DFT results

wurtzite-type Al₀.₈₃Sc₀.₁₇N with indium substituted on 8.33% of the cation sites, 0 GPa, Al₃₆Sc₈In₄N₄₈ quasirandom supercell, single configuration; HSE06; open-circuit longitudinal sound velocity along the c axis 9.19 km s⁻¹
gaseous isopropoxodimethylaluminium (AlMe2(OiPr)), Al atom (bonded to O and 2 C), gas phase, single molecule; r²SCAN+rVV10; length of the Al–O bond 1.70 Å; minimum Al–C bond length 1.94 Å; d_max(Al–C) 1.95 Å